CaSiF6 [R-3]
functional: r2SCAN meta-GGA
rms displacement along one axis at 298 K (Ca): 0.107 Å
rms displacement along one axis at 298 K (Si): 0.096 Å
rms displacement along one axis at 298 K (F): 0.144 Å

BaMgSbF [P4/nmm, tetragonal]
functional: r2SCAN+rVV10
rms displacement along one axis at 298 K (Ba): 0.104 Å
rms displacement along one axis at 298 K (Mg): 0.107 Å
rms displacement along one axis at 298 K (Sb): 0.098 Å
rms displacement along one axis at 298 K (F): 0.117 Å

CaLa<sub>2</sub>Te<sub>4</sub> (calcium lanthanum telluride) [P2/m, monoclinic]
functional: r2SCAN+rVV10
rms displacement along one axis at 298 K (Ca): 0.113 Å
rms displacement along one axis at 298 K (La): 0.106 Å
rms displacement along one axis at 298 K (Te): 0.110 Å

Na<sub>2</sub>TeO<sub>4</sub> [Pbcn, orthorhombic]
functional: r2SCAN meta-GGA
rms displacement along one axis at 298 K (Na): 0.120 Å
rms displacement along one axis at 298 K (Te): 0.072 Å
rms displacement along one axis at 298 K (O): 0.097 Å

Mn-Co-Ga compound Mn<sub>2</sub>Co<sub>3</sub>Ga [P-3m1, trigonal]
functional: r2SCAN meta-GGA
rms displacement along one axis at 298 K (Mn): 0.060 Å
rms displacement along one axis at 298 K (Co): 0.062 Å
rms displacement along one axis at 298 K (Ga): 0.065 Å

defect chalcopyrite ZnGa2Se4 [I-4]
functional: r2SCAN meta-GGA
rms displacement along one axis at 298 K (Zn): 0.112 Å
rms displacement along one axis at 298 K (Ga): 0.100 Å
rms displacement along one axis at 298 K (Se): 0.098 Å

Y-Mg-In compound YMgIn [P-62m, hexagonal]
functional: r2SCAN meta-GGA
rms displacement along one axis at 298 K (Y): 0.092 Å
rms displacement along one axis at 298 K (Mg): 0.102 Å
rms displacement along one axis at 298 K (In): 0.091 Å

Sr<sub>3</sub>Al<sub>2</sub>P<sub>4</sub> (strontium aluminum phosphide) [Pnnm, orthorhombic]
functional: r2SCAN+rVV10
rms displacement along one axis at 298 K (Sr): 0.100 Å
rms displacement along one axis at 298 K (Al): 0.088 Å
rms displacement along one axis at 298 K (P): 0.089 Å

Ag<sub>3</sub>CuF<sub>8</sub> (silver copper fluoride) [R-3m, rhombohedral]
functional: r2SCAN meta-GGA
rms displacement along one axis at 298 K (Ag): 0.099 Å
rms displacement along one axis at 298 K (Cu): 0.081 Å
rms displacement along one axis at 298 K (F): 0.119 Å

2H-TaSe2 [P63/mmc]
functional: r2SCAN+rVV10
rms displacement along one axis at 298 K (Ta): 0.080 Å
rms displacement along one axis at 298 K (Se): 0.084 Å

Na<sub>2</sub>Ti<sub>2</sub>As<sub>2</sub>O [I4/mmm, tetragonal]
functional: r2SCAN meta-GGA
rms displacement along one axis at 298 K (Na): 0.127 Å
rms displacement along one axis at 298 K (Ti): 0.084 Å
rms displacement along one axis at 298 K (As): 0.085 Å
rms displacement along one axis at 298 K (O): 0.092 Å

Zn<sub>8</sub>TeSe<sub>7</sub> [F-43m, cubic]
functional: r2SCAN meta-GGA
rms displacement along one axis at 298 K (Zn): 0.115 Å
rms displacement along one axis at 298 K (Te): 0.099 Å
rms displacement along one axis at 298 K (Se): 0.098 Å

Lu-Co-Ga compound LuCoGa<sub>5</sub> [P4/mmm, tetragonal]
functional: r2SCAN meta-GGA
rms displacement along one axis at 298 K (Lu): 0.066 Å
rms displacement along one axis at 298 K (Co): 0.071 Å
rms displacement along one axis at 298 K (Ga): 0.088 Å

AgAsS [Pnma, orthorhombic]
functional: r2SCAN meta-GGA
rms displacement along one axis at 298 K (Ag): 0.183 Å
rms displacement along one axis at 298 K (As): 0.125 Å
rms displacement along one axis at 298 K (S): 0.146 Å

Ca-Rh-In compound CaRhIn [Pnma, orthorhombic]
functional: r2SCAN meta-GGA
rms displacement along one axis at 298 K (Ca): 0.104 Å
rms displacement along one axis at 298 K (Rh): 0.102 Å
rms displacement along one axis at 298 K (In): 0.096 Å

GaGeSe [R-3m, rhombohedral]
functional: r2SCAN+rVV10
rms displacement along one axis at 298 K (Ga): 0.110 Å
rms displacement along one axis at 298 K (Ge): 0.109 Å
rms displacement along one axis at 298 K (Se): 0.108 Å

CaY<sub>2</sub>O<sub>4</sub> (calcium yttrium oxide) [Pnma, orthorhombic]
functional: r2SCAN meta-GGA
rms displacement along one axis at 298 K (Ca): 0.093 Å
rms displacement along one axis at 298 K (Y): 0.066 Å
rms displacement along one axis at 298 K (O): 0.084 Å

CaMnO<sub>2</sub> (calcium manganese oxide) [Pmmn, orthorhombic]
functional: r2SCAN+U
rms displacement along one axis at 298 K (Ca): 0.070 Å
rms displacement along one axis at 298 K (Mn): 0.083 Å
rms displacement along one axis at 298 K (O): 0.081 Å

Mn<sub>2</sub>PS<sub>6</sub> [P-31m, trigonal]
functional: r2SCAN+rVV10
rms displacement along one axis at 298 K (Mn): 0.082 Å
rms displacement along one axis at 298 K (P): 0.085 Å
rms displacement along one axis at 298 K (S): 0.087 Å

CrH2C4PO4 [Cmce]
functional: r2SCAN+rVV10
rms displacement along one axis at 298 K (Cr): 0.129 Å
rms displacement along one axis at 298 K (H): 0.227 Å
rms displacement along one axis at 298 K (C): 0.153 Å
rms displacement along one axis at 298 K (P): 0.146 Å
rms displacement along one axis at 298 K (O): 0.200 Å

Li<sub>2</sub>SiF<sub>6</sub> [P321, trigonal]
functional: r2SCAN meta-GGA
rms displacement along one axis at 298 K (Li): 0.127 Å
rms displacement along one axis at 298 K (Si): 0.082 Å
rms displacement along one axis at 298 K (F): 0.104 Å

Lu<sub>2</sub>O<sub>3</sub> (lutetium oxide) [R-3c, rhombohedral]
functional: r2SCAN meta-GGA
rms displacement along one axis at 298 K (Lu): 0.063 Å
rms displacement along one axis at 298 K (O): 0.075 Å

hexagonal K<sub>2</sub>GeF<sub>6</sub> [P6<sub>3</sub>mc, hexagonal]
functional: r2SCAN meta-GGA
rms displacement along one axis at 298 K (K): 0.141 Å
rms displacement along one axis at 298 K (Ge): 0.109 Å
rms displacement along one axis at 298 K (F): 0.152 Å

Rb2NiF6 [Fm-3m]
functional: r2SCAN+U
rms displacement along one axis at 298 K (Rb): 0.141 Å
rms displacement along one axis at 298 K (Ni): 0.119 Å
rms displacement along one axis at 298 K (F): 0.150 Å

KCrO<sub>2</sub> (potassium chromium oxide) [R-3m, rhombohedral]
functional: r2SCAN+U
rms displacement along one axis at 298 K (K): 0.087 Å
rms displacement along one axis at 298 K (Cr): 0.057 Å
rms displacement along one axis at 298 K (O): 0.068 Å

HfZr3O8 [I-42m]
functional: r2SCAN meta-GGA
rms displacement along one axis at 298 K (Hf): 0.067 Å
rms displacement along one axis at 298 K (Zr): 0.066 Å
rms displacement along one axis at 298 K (O): 0.082 Å

CuAlTeS [I2<sub>1</sub>2<sub>1</sub>2<sub>1</sub>, orthorhombic]
functional: r2SCAN meta-GGA
rms displacement along one axis at 298 K (Cu): 0.133 Å
rms displacement along one axis at 298 K (Al): 0.099 Å
rms displacement along one axis at 298 K (Te): 0.096 Å
rms displacement along one axis at 298 K (S): 0.097 Å

CaSnTeO6 [P312]
functional: r2SCAN meta-GGA
rms displacement along one axis at 298 K (Ca): 0.083 Å
rms displacement along one axis at 298 K (Sn): 0.068 Å
rms displacement along one axis at 298 K (Te): 0.063 Å
rms displacement along one axis at 298 K (O): 0.084 Å

HfNb<sub>2</sub>C<sub>3</sub> (hafnium niobium carbide) [P-3m1, trigonal]
functional: r2SCAN meta-GGA
rms displacement along one axis at 298 K (Hf): 0.048 Å
rms displacement along one axis at 298 K (Nb): 0.052 Å
rms displacement along one axis at 298 K (C): 0.058 Å

Ba<sub>2</sub>Y<sub>3</sub>Si<sub>2</sub>O<sub>8</sub>F<sub>5</sub> [Pba2, orthorhombic]
functional: r2SCAN meta-GGA
rms displacement along one axis at 298 K (Ba): 0.092 Å
rms displacement along one axis at 298 K (Y): 0.071 Å
rms displacement along one axis at 298 K (Si): 0.069 Å
rms displacement along one axis at 298 K (O): 0.091 Å
rms displacement along one axis at 298 K (F): 0.112 Å

RuPS [P21/c]
functional: r2SCAN meta-GGA
rms displacement along one axis at 298 K (Ru): 0.047 Å
rms displacement along one axis at 298 K (P): 0.057 Å
rms displacement along one axis at 298 K (S): 0.056 Å

MgP<sub>4</sub> (magnesium phosphide) [P2<sub>1</sub>/c, monoclinic]
functional: r2SCAN meta-GGA
rms displacement along one axis at 298 K (Mg): 0.110 Å
rms displacement along one axis at 298 K (P): 0.084 Å